Calculated properties

LAK ΔSCF on r2SCAN geometries gives an In atom (with a share of the trapped electrons; neighbours O at 2.12, 2.13, 2.25, 2.28 and 2.37 Å; nearest metal In at 2.80 Å; 2.38 Å from the defect) at an O vacancy holding one H (charge -1; as H on metal; the missing O was bonded to 2 In and 1 Zn; nearest metals In at 1.4 Å, In at 2.4 Å, Zn at 2.6 Å, Ga at 3.1 Å and In at 3.7 Å) in a-InGaZnO$_{4}$ at a low density of 4.75 g/cm³ (remark: not checked against measurements; a learned potential made the glass; metals trap two of the electrons, and in HSE06 such forms are almost never as stable as charge +1; without the cell's charged background, about 0.2 eV higher per unit of positive charge) a ΔBE(In 3d) relative to the In mean in the defect-free film of -0.29 eV.